DFT results

## pseudomorphic Al0.25Ga0.75As on GaAs(001), Al atom (bonded to 1 H at 1.70 Å and 4 As at 2.44 to 2.76 Å; bonded to the added H; 3.9 Å into the Al0.25Ga0.75As from the interface) at interstitial H (charge -1; 4.8 Å into the Al0.25Ga0.75As from the interface) in a stack
r2SCAN ΔSCF on HSE06 geometries results
remark: atoms' shifts narrowly missed their lab check; one small model of the interface; the alloy is an ordered stand-in; the frozen core made Al's shifts 12% off in test molecules
core-level Al 2p binding-energy shift (relative to the mean line inside the Al0.25Ga0.75As without the defect): -0.74 eV

## wurtzite aluminum nitride, Sc_Al-Hᵢ associate, charge -1, atom: Al with 1 H at 1.78 Å and 4 N at 1.88 to 1.96 Å, 1.8 Å from the defect
r2SCAN ΔSCF results
remark: such values missed their lab check, which had only other elements
core-level Al 2p binding-energy shift (relative to the perfect crystal): -0.75 eV
initial-state part of the Al 2p shift (relative to the perfect crystal): -0.65 eV
final-state (screening) part of the Al 2p shift (relative to the perfect crystal): -0.10 eV

## amorphous Al2O3 on amorphous InGaZnO4, Al atom (bonded to 5 O at 1.78 to 1.93 Å; 4.7 Å from the defect's centre; 1.1 Å into the amorphous Al2O3 from the interface) at an O vacancy with added N (charge +5; 1.9 Å into the amorphous InGaZnO4 from the interface) in a stack
r2SCAN ΔSCF on HSE06 geometries results
remark: atoms' shifts narrowly missed their lab check; one small model of the interface; includes a wider rearrangement of the stack; an unsure alignment; atoms move off their sites; the passivant doesn't stay bonded at the defect; the frozen core made Al's shifts 12% off in test molecules
core-level Al 2p binding-energy shift (relative to the same atom without the defect): 0.95 eV

## amorphous Al₂O₃ capacitor with TaN(001) electrodes and 4.8 excess O atoms per nm², Al atom (bonded to 5 O at 1.93 to 2.13 Å and 1 C at 1.94 Å; bonded to the added C; 4.0 Å into the amorphous Al2O3 from the electrode's outer plane) at C on O's site (2.1 Å into the amorphous Al2O3 from the electrode's outer plane) in a stack
LAK ΔSCF on r2SCAN geometries results
remark: atoms' shifts narrowly missed their lab check; one small model of the interface; the stack has a lower, rebuilt form; the shift's zero is unsure by a few tenths of an eV; the frozen core made Al's shifts 12% off in test molecules
core-level Al 2p binding-energy shift (relative to the mean line 3 to 5.5 Å from the metal in the amorphous Al2O3 without the defect): -0.88 eV

## 4H-silicon carbide, Al_Si-Si_C associate, 4H polytype, charge +1, on the Si site with 4 C at 1.88 to 1.89 Å and the C site with 4 Si at 1.89 Å, atom: Al with 4 C at 1.92 to 2.25 Å and 4 Si at 2.47 to 2.57 Å, part of the defect
PBEsol ΔSCF on r2SCAN geometries results
remark: such values missed their lab check, which had only other elements; less sure, as charge may have moved towards the hole
core-level Al 2p binding-energy shift (relative to Al on Si's site at charge -1): 1.58 eV

## wurtzite gallium nitride, Al_Ga-In_Ga associate, charge 0, atom: Al with 4 N at 1.87 to 1.90 Å, part of the defect
r2SCAN ΔSCF results
remark: such values missed their lab check, which had only other elements
core-level Al 2p binding-energy shift (relative to Al on Ga's site at charge 0): -0.07 eV
initial-state part of the Al 2p shift (relative to Al on Ga's site at charge 0): -0.06 eV
final-state (screening) part of the Al 2p shift (relative to Al on Ga's site at charge 0): -0.01 eV

## sandwich of non-crystalline Al₂O₃ between molybdenum (110) slabs enriched in oxygen by 6.2 atoms per nm², Al atom (bonded to 4 O at 1.76 to 2.04 Å and 1 N at 1.85 Å; bonded to the added N; 2.6 Å into the amorphous Al2O3 from the electrode's outer plane) at N on O's site (1.0 Å outside the electrode's outer plane) in a stack
LAK ΔSCF on r2SCAN geometries results
remark: atoms' shifts narrowly missed their lab check; one small model of the interface; the stack has a lower, rebuilt form; includes a wider rearrangement of the stack; atoms move off their sites; the frozen core made Al's shifts 12% off in test molecules
core-level Al 2p binding-energy shift (relative to the same atom without the defect): -0.35 eV

## bilayer of a-Al₂O₃ on top of a-InGa₃Zn₂O₈, Al atom (bonded to 4 O at 1.73 to 1.80 Å; 3.3 Å from the defect's centre; 2.2 Å into the amorphous Al2O3 from the interface) at an O vacancy (charge 0; 1.2 Å into the amorphous Al2O3 from the interface) in a stack
HSE06 ΔSCF results
remark: atoms' shifts narrowly missed their lab check; one small model of the interface; includes a wider rearrangement of the stack; atoms move off their sites; the frozen core made Al's shifts 12% off in test molecules
core-level Al 2p binding-energy shift (relative to the mean line inside the amorphous Al2O3 without the defect): -0.32 eV

## Al₂O₃ film on (0001)-oriented 4H-SiC, Al atom (bonded to 2 O at 1.77 to 1.78 Å and 1 C at 1.97 Å; 1.9 Å from the defect's centre; 1.1 Å into the amorphous Al2O3 from the interface at the C face (000-1) of 4H-SiC) at an O vacancy (charge 0; 1.8 Å into the amorphous Al2O3 from the interface at the C face (000-1) of 4H-SiC) in a stack
r2SCAN ΔSCF on HSE06 geometries results
remark: atoms' shifts narrowly missed their lab check; one small model of the interface; the frozen core made Al's shifts 12% off in test molecules
core-level Al 2p binding-energy shift (relative to the same atom without the defect): -0.38 eV

## amorphous Al2O3 on monolayer WSe2, Al atom (bonded to 4 O at 1.68 to 1.84 Å; 1.7 Å from the defect's centre; 2.4 Å into the amorphous Al2O3 from the interface) at an O dangling bond (backed by two Al) (charge -1; 1.5 Å into the amorphous Al2O3 from the interface) in a stack
r2SCAN ΔSCF on HSE06+D3(BJ) geometries results
remark: atoms' shifts narrowly missed their lab check; one small model of the interface; the frozen core made Al's shifts 12% off in test molecules
core-level Al 2p binding-energy shift (relative to the mean line inside the amorphous Al2O3 without the defect): -0.81 eV

## rutile GeO2 [P42/mnm], Al on Ge's site next to As on Ge's site, charge 0, atom: Al with 6 O at 1.87 to 1.91 Å, part of the defect
r2SCAN ΔSCF results
remark: such values missed their lab check, which had only other elements
core-level Al 2p binding-energy shift (relative to Al on Ge's site at charge -1): 0.49 eV
initial-state part of the Al 2p shift (relative to Al on Ge's site at charge -1): 0.49 eV
final-state (screening) part of the Al 2p shift (relative to Al on Ge's site at charge -1): 0.00 eV

## amorphous ZrO2 on amorphous Al2O3, Al atom (bonded to 4 O at 1.84 to 1.87 Å; 1.7 Å from the defect's centre; 2.7 Å into the amorphous Al2O3 from the interface) at an O vacancy (charge 0; 1.1 Å into the amorphous Al2O3 from the interface) in a stack
PBEsol ΔSCF on HSE06 geometries results
remark: atoms' shifts narrowly missed their lab check; one small model of the interface; the frozen core made Al's shifts 12% off in test molecules
core-level Al 2p binding-energy shift (relative to the same atom without the defect): -0.83 eV
initial-state part of the Al 2p shift (relative to the same atom without the defect): -0.25 eV
final-state (screening) part of the Al 2p shift (relative to the same atom without the defect): -0.58 eV